Calculated properties

DFT-r2SCAN run on amorphous indium-zinc oxide (5:1 In:Zn), In atom (neighbours O at 2.03, 2.06, 2.12, 2.23 and 2.40 Å; nearest metal In at 3.27 Å; 2.74 Å from the defect) at interstitial H (charge +1; as a hydroxyl; nearest metals In at 2.5 Å, In at 2.6 Å, In at 2.7 Å, In at 2.8 Å and In at 3.2 Å) (remark: not checked against measurements; a learned potential made the glass; without the cell's charged background, about 0.2 eV higher per unit of positive charge; with the core hole its sign may differ) finished: In 1s XPS binding energy shift (initial-state approximation) referenced to the mean of all In sites in the defect-free film = 0.44 eV, initial-state In 1s core-level shift (CLS) from the same atom's binding energy in the pristine structure = 0.42 eV
DFT-r2SCAN run on amorphous indium-gallium oxide (2:1 In:Ga), In atom (bonded to 5 O; to 6 O without the defect; 3.96 Å from the defect) at an O vacancy (charge +2; the missing O was bonded to 2 In and 1 Ga; nearest metals In at 2.2 Å, In at 2.2 Å, Ga at 2.9 Å, In at 3.1 Å and Ga at 3.2 Å) (remark: not checked against measurements; a learned potential made the glass; without the cell's charged background, about 0.2 eV higher per unit of positive charge; with the core hole its sign may differ) finished: In 1s XPS binding energy shift (initial-state approximation) referenced to the mean of all In sites in the defect-free film = -0.01 eV, initial-state In 1s core-level shift (CLS) from the same atom's binding energy in the pristine structure = 0.12 eV